When Ga-site Bi in wurtzite gallium(III) nitride (neutral defects at 1e20 cm⁻³) is calculated with r2SCAN + T-matrix and Boltzmann transport (remark: this method missed its lab check), the mean phonon-defect scattering rate (1 THz) is 0.76 ns⁻¹, the mean phonon-defect scattering rate (1.5 THz) is 9.3 ns⁻¹, the mean phonon-defect scattering rate (2 THz) is 230 ns⁻¹, the mean phonon-defect scattering rate (3 THz) is 89 ns⁻¹, the mean phonon-defect scattering rate (4 THz) is 56 ns⁻¹ and the mean phonon-defect scattering rate (6 THz) is 52 ns⁻¹.
When a free-standing Hf<sub>0.5</sub>Zr<sub>0.5</sub>O<sub>2</sub> slab (parent phase: tetragonal P42/nmc, orientation: (001), cation layers: 6) (Miller indices referred to a 3.6 × 3.6 × 5.2 Å cell, alternating Hf and Zr planes, 2 HF adsorbed per 26 Å² cell on each surface) is calculated with r2SCAN+rVV10 (remark: not checked against measurements; it may have no barrier to the lower form; only metastable), the effective coordination number in cation layer 1 (counted from the surface, mean of both faces) is 6.6, the effective coordination number in cation layer 2 (counted from the surface, mean of both faces) is 7.0 and the effective coordination number in cation layer 3 (counted from the surface, mean of both faces) is 7.1.